Simulation summary

stephanite (Ag5SbS4), Ti_Sb center, on 1 of 4 sublattice sites
functional: r2SCAN+D3(BJ)
M_tot per cell: 1 Bohr magnetons
largest local magnetic moment (spin contribution): 0.641 Bohr magnetons

Rb2SnAs2 in Ibam, no. 72, Ga_Sn center, 10% Ga doping
functional: DFT (PBEsol)
remark: doubtful: the moment doesn't fit the electron count, so bands are partly filled on this k-mesh
M_tot per cell: 0.713 Bohr magnetons
largest local magnetic moment (spin contribution): 0.069 Bohr magnetons

CuSeO4 in C2/c, Te substituting for Se, 1 in 6
functional: DFT (PBEsol)
M_tot per cell: 6 Bohr magnetons
largest local magnetic moment (spin contribution): 0.612 Bohr magnetons

ZnS in P3m1, Ta substituting for Zn (site 2 of 8), 1 in 24
functional: r2SCAN+D3(BJ)-ATM
remark: doubtful: the moment doesn't fit the electron count, so bands are partly filled on this k-mesh
M_tot per cell: 2.875 Bohr magnetons
largest local magnetic moment (spin contribution): 1.358 Bohr magnetons

MgNi4O8 in R-3m, Co substituting for Ni (site 2 of 2), 1 in 8
functional: WC
remark: doubtful: the moment doesn't fit the electron count, so bands are partly filled on this k-mesh
M_tot per cell: 2.687 Bohr magnetons
largest local magnetic moment (spin contribution): 1.565 Bohr magnetons

ICl in Cmcm, no. 63, Te_I center, on 1 of 16 sublattice sites
functional: optPBE-vdW
M_tot per cell: 0.999 Bohr magnetons
largest local magnetic moment (spin contribution): 0.445 Bohr magnetons

Ta2O5 in Cmcm, no. 63, neutral V_Ta center, supercell of 42 atoms
functional: r2SCAN meta-GGA
remark: doubtful
M_tot per cell: 1 Bohr magnetons

Rb2AsH in Cmcm, no. 63, Sr_Rb center, on 1 of 16 sublattice sites
functional: r2SCAN+D3(BJ)
remark: doubtful: the moment doesn't fit the electron count, so bands are partly filled on this k-mesh
M_tot per cell: 0.750 Bohr magnetons
largest local magnetic moment (spin contribution): 0.013 Bohr magnetons

K3B6O10Cl in R3m, no. 160, neutral V_B center (4-fold site), supercell of 60 atoms
functional: r2SCAN+rVV10
M_tot per cell: 3 Bohr magnetons
largest local magnetic moment (spin contribution): 0.546 Bohr magnetons

2H-BaNiO3, Se_Ni center, on 1 of 6 sublattice sites
functional: DFT-LDA
M_tot per cell: 2 Bohr magnetons
largest local magnetic moment (spin contribution): 0.617 Bohr magnetons

BaTa2O6 in C2/m, no. 12, Mo_Ta center, on 1 of 12 sublattice sites
functional: SOGGA
M_tot per cell: 1 Bohr magnetons
largest local magnetic moment (spin contribution): 0.746 Bohr magnetons

BaSrS2O8 in P-3m1, V substituting for S, 1 in 6
functional: HLE16
M_tot per cell: 0.999 Bohr magnetons
largest local magnetic moment (spin contribution): 0.394 Bohr magnetons